Crystal  System  Functional  Remark  Partial charge (Bader) on the reacting nitrogen at the transition state [e]  Partial charge (Bader) on the reacting silicon at the transition state [e]  Partial charge (Bader) on the reacting bromine at the transition state [e]  Partial charge (Bader) on the reacting hydrogen at the transition state [e]
pristine β-Si3N4(10-10)  etch step HBr(g) → Br (on 1 Si) + H (on 1 N) (HBr splitting its H-Br bond, starting over Si and N), simulation cell of 1.32 nm²  r2SCAN+rVV10  charges from the smooth valence density  -2.26  2.98  -0.30  0.32